| Formula | Space group | Theory | Result |
|---|---|---|---|
| Ge$_{4}$Te$_{3}$Se | P3m1, #156 | r2SCAN | volumetric mass density 5.45 g/cm^3; cohesive energy of the solid 3.20 eV per atom |
| RbAl$_{2}$Hf$_{2}$N$_{5}$ | P$\bar{3}$m1, #164 | r²SCAN+rVV10 | average volume per atom 12.9 Å^3/atom |